crystal & space group & system & theory & net spin moment [μ_B/atom] \\
\hline
L10 NiFe(110) surface & P4/mmm, tetragonal & t$_{film}$ = 5.2 Å & r²SCAN & 1.81 \\
Rb$_2$LiFeF$_6$ & P$\bar{3}$m1, trigonal & - & PBE & 0.50 \\